{"formula": "zinc blende AlN with Gd on 33.3% of the cation sites", "case": "stress-free, one quasi-random Al32Gd16N48 cell", "xc": "HSE06 on r2SCAN+rVV10 geometries", "remark": "not checked against measurements; 4f levels left out", "highest occupied level relative to that of the wurtzite phase, aligned at the anions [eV]": -0.06, "conduction-band offset relative to the wurtzite phase, aligned at the anions [eV]": -0.13}
{"formula": "zinc blende Al0.75Sc0.25N with Ga on 50% of the cation sites", "case": "stress-free, one quasi-random Ga24Sc12Al12N48 cell", "xc": "HSE06 on r2SCAN+rVV10 geometries", "remark": "not checked against measurements", "highest occupied level relative to that of the wurtzite phase, aligned at the anions [eV]": -0.20, "conduction-band offset relative to the wurtzite phase, aligned at the anions [eV]": -0.19}
{"formula": "zinc blende GaN with Ca on 25% of the cation sites and Si on 25% of the cation sites", "case": "stress-free, one quasi-random Ga24Ca12Si12N48 cell", "xc": "HSE06 on r2SCAN+rVV10 geometries", "remark": "not checked against measurements", "highest occupied level relative to that of the wurtzite phase, aligned at the anions [eV]": 0.29, "conduction-band offset relative to the wurtzite phase, aligned at the anions [eV]": -0.09}
{"formula": "zinc blende Al0.67Sc0.33N with Ca on 2.08% of the cation sites and Hf on 2.08% of the cation sites", "case": "stress-free, one quasi-random Al30Sc16HfCaN48 cell", "xc": "HSE06 on r2SCAN+rVV10 geometries", "remark": "not checked against measurements", "highest occupied level relative to that of the wurtzite phase, aligned at the anions [eV]": 0.33, "conduction-band offset relative to the wurtzite phase, aligned at the anions [eV]": -0.84}
{"formula": "rock salt GaN with Ti on 18.8% of the cation sites and compensating vacancies on 6.25% of the cation sites", "case": "stress-free, one quasi-random Ga36Ti9N48 cell", "xc": "HSE06 on r2SCAN+rVV10 geometries", "remark": "not checked against measurements", "highest occupied level relative to that of the wurtzite phase, aligned at the anions [eV]": -0.30, "conduction-band offset relative to the wurtzite phase, aligned at the anions [eV]": -0.96}
{"formula": "sphalerite-structure AlN:Y (8.33 at.% of cations)", "case": "0 GPa, Al44Y4N48 quasirandom supercell, single configuration", "xc": "HSE06 on r2SCAN+rVV10 geometries", "remark": "not checked against measurements", "highest occupied level relative to that of the wurtzite phase, aligned at the anions [eV]": -0.15, "conduction-band offset relative to the wurtzite phase, aligned at the anions [eV]": -0.89}
{"formula": "layered hexagonal (held flat) AlN with Zn on 16.7% of the cation sites and Hf on 16.7% of the cation sites", "case": "stress-free, one quasi-random Al32Zn8Hf8N48 cell", "xc": "HSE06 on r2SCAN+rVV10 geometries", "remark": "not checked against measurements", "highest occupied level relative to that of the wurtzite phase, aligned at the anions [eV]": 0.80, "conduction-band offset relative to the wurtzite phase, aligned at the anions [eV]": -0.44}
{"formula": "rock salt ZnO with Be on 4.17% of the cation sites", "case": "stress-free, one quasi-random Zn46Be2O48 cell", "xc": "HSE06 on r2SCAN+rVV10 geometries", "remark": "not checked against measurements", "highest occupied level relative to that of the wurtzite phase, aligned at the anions [eV]": 0.05, "conduction-band offset relative to the wurtzite phase, aligned at the anions [eV]": 0.22}
{"formula": "rock salt ZnO with Na on 25% of the cation sites and Ga on 25% of the cation sites", "case": "stress-free, one quasi-random Zn24Na12Ga12O48 cell", "xc": "HSE06 on r2SCAN+rVV10 geometries", "remark": "not checked against measurements", "highest occupied level relative to that of the wurtzite phase, aligned at the anions [eV]": -1.08, "conduction-band offset relative to the wurtzite phase, aligned at the anions [eV]": 0.62}
{"formula": "Ti-doped rocksalt Al0.75Sc0.25N with Ti on 12.5% of cation sites and charge-compensating cation vacancies on 4.17%", "case": "0 GPa, Al28Sc12Ti6N48 quasirandom supercell, single configuration", "xc": "HSE06 on r2SCAN+rVV10 geometries", "remark": "not checked against measurements", "highest occupied level relative to that of the wurtzite phase, aligned at the anions [eV]": 0.46, "conduction-band offset relative to the wurtzite phase, aligned at the anions [eV]": -1.46}
{"formula": "zinc blende AlN with Zn on 18.8% of the cation sites and compensating vacancies on 6.25% of the N sites", "case": "stress-free, one quasi-random Al39Zn9N45 cell", "xc": "HSE06 on r2SCAN+rVV10 geometries", "remark": "not checked against measurements", "highest occupied level relative to that of the wurtzite phase, aligned at the anions [eV]": -0.08, "conduction-band offset relative to the wurtzite phase, aligned at the anions [eV]": 0.02}
{"formula": "zinc blende GaN with Ca on 12.5% of the cation sites and Zr on 12.5% of the cation sites", "case": "stress-free, one quasi-random Ga36Ca6Zr6N48 cell", "xc": "HSE06 on r2SCAN+rVV10 geometries", "remark": "not checked against measurements", "highest occupied level relative to that of the wurtzite phase, aligned at the anions [eV]": -0.24, "conduction-band offset relative to the wurtzite phase, aligned at the anions [eV]": -0.10}
{"formula": "rock salt AlN with Y on 8.33% of the cation sites", "case": "stress-free, one quasi-random Al44Y4N48 cell", "xc": "HSE06 on r2SCAN+rVV10 geometries", "remark": "not checked against measurements", "highest occupied level relative to that of the wurtzite phase, aligned at the anions [eV]": 0.96, "conduction-band offset relative to the wurtzite phase, aligned at the anions [eV]": -0.14}
{"formula": "sphalerite-type GaN with Zn and Zr occupying 8.33% and 8.33% of the cation sublattice, respectively", "case": "0 GPa, Ga40Zn4Zr4N48 quasirandom supercell, single configuration", "xc": "HSE06 on r2SCAN+rVV10 geometries", "remark": "not checked against measurements", "highest occupied level relative to that of the wurtzite phase, aligned at the anions [eV]": 0.15, "conduction-band offset relative to the wurtzite phase, aligned at the anions [eV]": -0.16}
{"formula": "rock salt-type AlN:Mg,Si (4.17% Mg, 4.17% Si, relative to all cations)", "case": "0 GPa, Al44Mg2Si2N48 quasirandom supercell, single configuration", "xc": "HSE06 on r2SCAN+rVV10 geometries", "remark": "not checked against measurements", "highest occupied level relative to that of the wurtzite phase, aligned at the anions [eV]": 0.73, "conduction-band offset relative to the wurtzite phase, aligned at the anions [eV]": 0.71}
{"formula": "rock salt-type AlN:Mg,Zr (4.17% Mg, 4.17% Zr, relative to all cations)", "case": "0 GPa, Al44Mg2Zr2N48 quasirandom supercell, single configuration", "xc": "HSE06 on r2SCAN+rVV10 geometries", "remark": "not checked against measurements", "highest occupied level relative to that of the wurtzite phase, aligned at the anions [eV]": 0.76, "conduction-band offset relative to the wurtzite phase, aligned at the anions [eV]": -0.37}